compound; symmetry; functional; result
Sr2PbTiO6; P21/c; r2SCAN meta-GGA; "mean atoms-in-molecules (AIM) basin volume for Sr 16.0 Å3; mean atoms-in-molecules (AIM) basin volume for Pb 13.1 Å3; mean atoms-in-molecules (AIM) basin volume for Ti 6.8 Å3; mean atoms-in-molecules (AIM) basin volume for O 13.4 Å3"
orthorhombic Mn₂Rb₃Br₄Cl₃; No. 71; r2SCAN+U+rVV10; "mean atoms-in-molecules (AIM) basin volume for Rb 28.5 Å3; mean atoms-in-molecules (AIM) basin volume for Mn 11.5 Å3; mean atoms-in-molecules (AIM) basin volume for Br 39.4 Å3; mean atoms-in-molecules (AIM) basin volume for Cl 29.9 Å3"